Q: What does DFT (r2SCAN) give for Hf6Zr2C (Fm-3m)?
A: The enthalpy of formation is -0.16 eV atom⁻¹.

Q: What does DFT (PBEsol) give for Ti2Mn3Si (P63/mmc)?
A: The enthalpy of formation is -0.52 eV atom⁻¹.

Task: estimate the r2SCAN+U result for Mg7VO8 (R-3m, No. 166).
Answer: enthalpy of formation -2.93 eV atom⁻¹

Task: estimate the r2SCAN+rVV10 result for Rb2HgSnTe4 (I-42m, No. 121).
Answer: enthalpy of formation -0.70 eV atom⁻¹

Q: What does DFT (r2SCAN) give for Ti5Mo3Fe11 (P-6m2, No. 187)?
A: The enthalpy of formation is -0.12 eV atom⁻¹.

Task: estimate the DFT (r2SCAN) result for LaCr3 (P4/nmm, No. 129).
Answer: enthalpy of formation 0.33 eV atom⁻¹

Q: What does DFT (r2SCAN) give for Tl3CdNi4O14 (R-3m, No. 166)?
A: The enthalpy of formation is -0.86 eV atom⁻¹.

Q: What does DFT (r2SCAN) give for FeCo3 (Immm, No. 71)?
A: The enthalpy of formation is -0.10 eV atom⁻¹.

Q: What does DFT (r2SCAN) give for Hf2Sn4Nb2O13 (P21, No. 4)?
A: The enthalpy of formation is -2.54 eV atom⁻¹.

Task: estimate the r2SCAN+U result for Ba3Ni2O5 (P4/mmm, No. 123).
Answer: enthalpy of formation -1.92 eV atom⁻¹

Task: estimate the DFT (r2SCAN) result for TiFe4Ga8 (I4/mmm, No. 139).
Answer: enthalpy of formation -0.13 eV atom⁻¹

Task: estimate the r2SCAN+rVV10 result for GaSiSb (Imm2, No. 44).
Answer: enthalpy of formation -0.05 eV atom⁻¹

Task: estimate the DFT (r2SCAN) result for Nb2Cu2B (P-1, No. 2).
Answer: enthalpy of formation -0.30 eV atom⁻¹

Task: estimate the r2SCAN+rVV10 result for gallium(I) selenide (P-3m1, No. 164).
Answer: enthalpy of formation -0.24 eV atom⁻¹

Task: estimate the r2SCAN+rVV10 result for Hf2WO7 (P21/c, No. 14).
Answer: enthalpy of formation -3.23 eV atom⁻¹

Q: What does r2SCAN+rVV10 give for Y2TaS5 (P-1, No. 2)?
A: The enthalpy of formation is -1.92 eV atom⁻¹.

Q: What does r2SCAN+U give for KCr2OF5 (P4/mmm, No. 123)?
A: The enthalpy of formation is -2.85 eV atom⁻¹.

Q: What does r2SCAN+rVV10 give for La2WO5(O2) (P3, No. 143)?
A: The enthalpy of formation is -2.94 eV atom⁻¹.

Q: What does r2SCAN+rVV10 give for Li2C2O4·8H2O (P-1, No. 2)?
A: The enthalpy of formation is -1.21 eV atom⁻¹.

Q: What does DFT (r2SCAN) give for EuTa2S6 (P21/c, No. 14)?
A: The enthalpy of formation is -1.41 eV atom⁻¹.

Task: estimate the DFT (r2SCAN) result for YCrS3 (R3c, No. 161).
Answer: enthalpy of formation -1.62 eV atom⁻¹

Task: estimate the DFT (r2SCAN) result for ordered Cs0.5Li0.5Ge (Fd-3m, No. 227).
Answer: enthalpy of formation -0.32 eV atom⁻¹

Q: What does DFT (r2SCAN) give for Y3Cu5 (Cmcm, No. 63)?
A: The enthalpy of formation is -0.24 eV atom⁻¹.

Task: estimate the DFT (r2SCAN) result for CaMnHf2Se6 (C2/m, No. 12).
Answer: enthalpy of formation -1.56 eV atom⁻¹